First-principles data

[DFT (LDA)] polar o-ZrO2 with 3.12% of the cations replaced by Ti, stress-free, one quasi-random Zr31TiO64 cell, uniform polarization reversal with the polar and spacer layers swapping roles (remark: not checked against measurements): energy of the reversed state relative to the start, with the dopants left in place = 0.0 meV per formula unit, spontaneous polarization (half the charge switched along c) = 56.6 μC/cm²
[LAK] interstitial O in a stack of monoclinic HfO2(010) between Mo(110) electrodes with 5.6 more O per nm², 3.3 Å inside the electrode from interface 1, 9.4×10¹³ per cm² (remark: one site in one model; not checked against measurements): formation energy at the electrode's Fermi level (against O2 molecules) = -0.66 eV
[ωB97M-V//ωB97X-D3(BJ)] gas-phase dissociation SnCl3(NEt2)⁻ → SnCl2(NEt2) + Cl⁻ (remark: not checked against measurements): dissociation energy at 0 K = 1.64 eV
[DFT-r2SCAN] Σ39 (111) twist grain boundary in fcc Al (remark: not checked against measurements): work of separation to the crystal's plain, relaxed faces = 1.55 J/m², work of cleaving the perfect crystal on the boundary's planes = 1.87 J/m²
[r²SCAN with HSE06 band edges] ordered Sc0.125Al0.875N [Cm, No. 8], Cl_i, an ordered alloy (remark: a lower state may be missing; not converged with the cell's size; a charge may not be stable; an unsure finite-size correction; the carriers may be the host's own; the host's gap may be too narrow; the guest may have taken a host atom's site): transition level above valence band (+4/+3) = 0.08 eV, transition level below conduction band (+4/+3) = 5.27 eV
[r²SCAN+rVV10] W (110), bare, Si2Cl6 adsorbed on a full inhibitor layer of (dimethylamino)trimethylsilane (bound by SiMe3(NMe2) → SiC5H14N* + ½ H2; 2.0 per nm²), less one molecule per cell,, 1.48 nm² cell: shortest distance from the molecule's Cl to the surface's W = 3.22 Å, height of the precursor's Si above the undisturbed layer's top heavy atom = -0.2 Å, net Bader charge of the adsorbed molecule = -0.14 e
[ωB97M-V//ωB97X-D3(BJ)] gaseous AsH2(iPr), name: isopropylarsine: vertical ionization energy = 9.21 eV, adiabatic ionization energy = 8.64 eV
[ωB97M-V//ωB97X-D3(BJ)] gaseous Ni(acac)2, name: bis(acetylacetonato)nickel: Ni 3d share of the extra electron's orbital in the relaxed anion = 85 %, Ni 4s share of the extra electron's orbital in the relaxed anion = 12 %, root-mean-square radius of the extra electron's orbital in the relaxed anion = 1.0 Å